{"compound": "amorphous SiO2 on amorphous InGaZnO4", "system": "Zn atom (bonded to 4 O at 1.96 to 2.08 Å; 4.4 Å from the defect's centre; 4.1 Å into the amorphous InGaZnO4 from the interface) at a Ga vacancy with added H (charge +1; spin moment 1 μB; 2.8 Å into the amorphous InGaZnO4 from the interface) in a stack", "method": "r²SCAN ΔSCF on HSE06 geometries", "remark": "atoms' shifts narrowly missed their lab check; one small model of the interface; the mean of any spin-split line; includes a wider rearrangement of the stack", "Zn 2p BE shift vs. the same atom without the defect [eV]": 0.21}
{"compound": "amorphous In-Ga oxide (In:Ga = 2:1)", "system": "In atom (bonded to 6 O; 2.52 Å from the defect) at an O vacancy holding two H (charge +2; as one H on metal and a hydroxyl; the missing O was bonded to 3 In and 1 Ga; nearest metals In at 2.1 Å, Ga at 2.1 Å, In at 2.4 Å, In at 2.6 Å and In at 3.3 Å)", "method": "LAK on r²SCAN geometries", "remark": "such values missed their lab check, which had only other elements; a learned potential made the glass", "QCC C_Q for In-115 [MHz]": 107}
{"compound": "wurtzite AlN", "space_group": "No. 186", "system": "Mo_Al, ground-state structure at each charge state q", "method": "HSE", "remark": "not checked against measurements", "E_f(strained) − E_f(unstrained) for q = +1 at E_F = E_VBM, hydrostatic ΔV/V_0 = -1.5% [meV]": 103, "E_f(strained) − E_f(unstrained) for q = +1 at E_F = E_VBM, hydrostatic ΔV/V_0 = +1.5% [meV]": -100, "change in defect formation energy at -2% biaxial strain in the (001) plane for charge state +1, with the Fermi level at the VBM [meV]": 160, "change in defect formation energy at +2% biaxial strain in the (001) plane for charge state +1, with the Fermi level at the VBM [meV]": -153, "change in defect formation energy at -1% strain under uniaxial stress along [100] for charge state +1, most favorable orientation, Fermi level at the VBM [meV]": 23, "change in defect formation energy at +1% strain under uniaxial stress along [100] for charge state +1, most favorable orientation, Fermi level at the VBM [meV]": -27}
{"compound": "a free-standing (111) film of 2 cation layers cut from polar orthorhombic (Pca21) Hf0.5Zr0.5O2", "system": "polar axis c, Hf and Zr in alternate planes, with 1 × (OH⁻ added on the positive face and H⁺ added on the negative face) per 45 Å² cell", "method": "one-shot HSE06 on r²SCAN+rVV10 orbitals and geometries", "remark": "not checked against measurements; sensitive to the arrangement of H; the k-mesh can miss a band edge", "bulk-referenced electron affinity (positive polarization face) [eV]": 1.94, "electron affinity (EA) based on the bulk conduction band edge, on the face with negative polarisation charge [eV]": 1.55}